formula  symmetry  theory  crystal density [g/cm3]  cohesive energy per atom [eV per atom]
GeIrNa2O6  P2_1/c, monoclinic  r2SCAN meta-GGA  6.60  4.39